First-principles data

We ran r²SCAN on ZrCoSi3 (Cmmm, No. 65) and found that its zirconium 4d density of states at the Fermi energy per eV per zirconium atom is 0.49, its cobalt 3d density of states at the Fermi energy per eV per cobalt atom is 0.50 and its silicon 3p density of states at the Fermi energy per eV per silicon atom is 0.12.